{"compound": "LaTiNbO6", "space_group": "P-31c, trigonal", "method": "TM", "computed VBM–CBM gap [eV]": 3.53}
{"compound": "BaOsF6", "space_group": "R-3m, rhombohedral", "system": "at p = 5 GPa", "method": "PBEsol", "remark": "doubtful: the result may have an error that comes from the set-up or the analysis", "maximum local spin moment [Bohr magnetons]": 1.135}